Compound; Symmetry; System; Theory; Surface energy [J/m²]
MgIn₂ (10-10) surface; P-62m; thickness t = 4.8 Å; DFT (PBEsol); 0.6